| compound | system | theory | remark | ¹⁷O quadrupolar coupling constant C_Q [MHz] |
|---|---|---|---|---|
| amorphous InGaZnO4 of low density (5.53 g/cm³) | O atom (bonded to 2 In and 1 Zn; 3.20 Å from the defect) at an O vacancy (charge 0; the missing O was bonded to 4 In; nearest metals In at 2.0 Å, In at 2.1 Å, In at 2.5 Å, In at 2.5 Å and Ga at 3.5 Å) | LAK on r²SCAN geometries | such values missed their lab check; a learned potential made the glass | 4.43 |